DFT results

monoclinic SbAsTe3 (C2/m, no. 12) by HSE06 with spin-orbit coupling => computed Eg 0.66 eV
orthorhombic Ti3V (Immm, no. 71), no spin by r2SCAN => volume per atom 16.2 Å³/atom
LiNbO3-type MgGeO3 by G0W0@r2SCAN, before the exciton => computed G₀W₀ quasiparticle gap (excitonic effects neglected) 5.49 eV
monoclinic Ca8BiTa11O38 (P2, no. 3) by r2SCANh => net magnetic moment μ 0.00 Bohr magnetons per atom
Y3PTe3 (P21/m) by r2SCAN+rVV10 => G-modulus 29 GPa, Young's modulus 72 GPa
orthorhombic Zr2CdIn (Cmmm, no. 65), (201) surface by r2SCAN (remark: on (201), next to Zr) => r2SCAN NH3* dissociation barrier 1.13 eV, r2SCAN saddle-point energy for NH3 dissociation -0.013 eV, EFS(NH3 dissociation, adjacent fragments, r²SCAN) -1.48 eV
orthorhombic ZrGeSi (Cmcm, no. 63), (021) surface by the study of adsorption in HSE06+D4 (starting from r2SCAN's structures) => CO adsorption energy (HSE06+D4) -1.12 eV
rhombohedral LiSr3TaO6 (R-3c, no. 167), (01-12) surface by r2SCAN (remark: may be polar) => surface energy 1.93 J/m^2
ScGeTe3 (R-3) by r2SCANh => enthalpy of formation -0.82 eV/atom
monoclinic RbV3O8 (P21/m, no. 11), (10-1) surface by r2SCAN => surface energy 0.33 J/m^2
tetragonal Sc4CuAg2 (I4/mmm, no. 139) by r2SCAN => G-modulus 36 GPa, Young's modulus 94 GPa
monoclinic CsGaS3 (P21/c, no. 14) by r2SCAN+rVV10 => enthalpy of formation -1.01 eV/atom
pyrochlore Gd2Sn2O7 by r2SCAN => volume per atom 13.1 Å³/atom
hexagonal Hf4Zr6Ga3Sb3 (P-62m, no. 189) by r2SCAN => specific surface energy of the easiest face in its most favourable termination 0.95 J/m^2, work function of the most stable termination of the lowest-energy surface 3.98 eV
orthorhombic MgNiIr (Imma, no. 74), (101) surface by RPBE => H adsorption energy (RPBE) -0.41 eV, S adsorption energy (RPBE) -1.293 eV, RPBE adsorption energy difference E_ads(H) − E_ads(S) 0.88 eV
Cr5Si (Cmmm), (131) surface, no spin by r2SCAN => work function 4.99 eV